DFT results

Task: estimate the G₀W₀@r2SCAN, before the exciton result for Y(BH₄)Br₂ in Imm2.
Answer: calculated fundamental gap from G0W0 without electron–hole interaction 5.98 eV

Q: What does G₀W₀@r2SCAN, before the exciton give for fresnoite (Ba₂TiSi₂O₈)?
A: The calculated fundamental gap from G0W0 without electron–hole interaction is 7.06 eV.

Task: estimate the G₀W₀@r2SCAN, before the exciton result for La₂GaAlO₆ in R3̄.
Answer: calculated fundamental gap from G0W0 without electron–hole interaction 6.81 eV

Task: estimate the G₀W₀@r2SCAN, before the exciton result for anhydrite (calcium sulphate).
Answer: calculated fundamental gap from G0W0 without electron–hole interaction 9.71 eV

Task: estimate the G₀W₀@r2SCAN, before the exciton result for BiAlO₃ in Cm.
Answer: calculated fundamental gap from G0W0 without electron–hole interaction 3.55 eV

Q: What does G₀W₀@r2SCAN, before the exciton give for KBe2AlF8 in C2/m?
A: The calculated fundamental gap from G0W0 without electron–hole interaction is 12.73 eV.

Q: What does G₀W₀@r2SCAN, before the exciton give for Na₃PSe₂S₂ in P2₁2₁2?
A: The calculated fundamental gap from G0W0 without electron–hole interaction is 3.58 eV.

Q: What does G₀W₀@r2SCAN, before the exciton give for cubic perovskite caesium calcium hydride?
A: The calculated fundamental gap from G0W0 without electron–hole interaction is 5.90 eV.

Q: What does G₀W₀@r2SCAN, before the exciton give for Sc₂(SO₃)(SO₄)₂ in P1̄?
A: The calculated fundamental gap from G0W0 without electron–hole interaction is 7.41 eV.

Q: What does G₀W₀@r2SCAN, before the exciton give for RbBiF₆ (rubidium hexafluorobismuthate) in Fm3̄m?
A: The calculated fundamental gap from G0W0 without electron–hole interaction is 8.54 eV.

Task: estimate the G₀W₀@r2SCAN, before the exciton result for K2Li4S3 in I4/mmm.
Answer: calculated fundamental gap from G0W0 without electron–hole interaction 5.51 eV

Q: What does G₀W₀@r2SCAN, before the exciton give for BeSiO3 in Aem2?
A: The calculated fundamental gap from G0W0 without electron–hole interaction is 9.33 eV.

Q: What does G₀W₀@r2SCAN, before the exciton give for NaLiS in Pnma?
A: The calculated fundamental gap from G0W0 without electron–hole interaction is 5.54 eV.

Task: estimate the G₀W₀@r2SCAN, before the exciton result for CsB₃O₅ (caesium triborate) in Cc.
Answer: calculated fundamental gap from G0W0 without electron–hole interaction 8.49 eV

Task: estimate the G₀W₀@r2SCAN, before the exciton result for KSnCl₃ (potassium tin trichloride) in Pnma.
Answer: calculated fundamental gap from G0W0 without electron–hole interaction 3.30 eV

Q: What does G₀W₀@r2SCAN, before the exciton give for Ba₂AlH₇ in C2/c?
A: The calculated fundamental gap from G0W0 without electron–hole interaction is 5.06 eV.